Computed values

compound  space group  functional  remark  result  expt.
Y6CrGe  P-4  r2SCAN meta-GGA  -  net magnetic moment μ 0.00 μB/atom  -
monoclinic Nb2InSn  #6  r2SCAN meta-GGA  -  net magnetic moment μ 0.00 μB/atom  -
tetragonal Li2NiPt6Ga3  #139  DFT (PBEsol)  -  V/N 13.5 A^3/atom  -
triclinic CsKCoH3  #2  r2SCAN meta-GGA  the magnetic order is undecided  net magnetic moment μ 0.28 μB/atom  -
orthorhombic ZnAl2Se4  #74  r2SCAN meta-GGA  -  net magnetic moment μ 0.00 μB/atom  -
monoclinic Ni2Pd3Cu  #12  r2SCAN meta-GGA  -  net magnetic moment μ 0.46 μB/atom  -
hexagonal ScRhCu2  #186  r2SCAN meta-GGA  -  enthalpy of formation -0.34 eV/atom  -
YCo3Ag3  P4/nmm  r2SCAN meta-GGA  -  V/N 16.3 A^3/atom  -
Y2ZnAs2Se  P63mc  r²SCAN+rVV10  -  calculated energy band gap 0.47 eV  -
tetragonal Ta4FeSi  #124  r2SCAN meta-GGA  -  shear modulus G 124 GPa; Young's modulus 313 GPa  -
rhombohedral CuFeO2  #161  r²SCAN+U  -  bulk elastic modulus 57 GPa  CuFeO2 (delafossite): bulk modulus 156 GPa (powder, 3rd-order Birch-Murnaghan fit to 10 GPa, high-pressure XRD)
monoclinic Y2ZnRuO6  #4  r2SCAN meta-GGA  -  volumetric mass density 5.79 g/cm³; formation energy ΔEcp relative to the most competing phases 65 meV atom⁻¹; cohesive energy (E_coh) 5.89 eV/atom  -
monoclinic Mg2Al4ZrSiN8  #6  r2SCAN meta-GGA  -  enthalpy of formation -1.47 eV/atom  -
tetragonal YCo4Ga8  #139  r2SCAN meta-GGA  the magnetic order is undecided  net magnetic moment μ 0.00 μB/atom  -
rhombohedral La2Th2Pu  #166  r²SCAN+rVV10  -  bulk elastic modulus 33 GPa  -
Na4CdOF4  I4/mmm  G0W0@HSE06  -  min. Eg^dir (G0W0, HSE06 start) 4.11 eV; G0W0 offset of the lowest direct gap above the band gap (HSE06 starting point) 1.73 eV  -
tetragonal Ba2P  #139  r²SCAN+rVV10  -  V/N 37.7 A^3/atom  -
4H-BaMnO2  -  r²SCAN+U  -  net magnetic moment μ 0.00 μB/atom  -
orthorhombic Li2Fe2Ru2O9  #60  HSE06 hybrid DFT  -  calculated energy band gap 2.16 eV  -
trigonal Ti2SnS6  #162  rev-vdW-DF2  -  V/N 20.4 A^3/atom  -
TiRuO4  P2/c  r2SCAN meta-GGA  -  V/N 11.7 A^3/atom  -
Ir4Ge3  I4/mmm  r2SCAN meta-GGA  the magnetic order is undecided  net magnetic moment μ 0.19 μB/atom  -
TlAuSe  Pmma  r2SCAN meta-GGA  -  net magnetic moment μ 0.00 μB/atom  -
cubic Mg3B2N4  #199  r2SCAN meta-GGA  -  calculated energy band gap 3.90 eV  -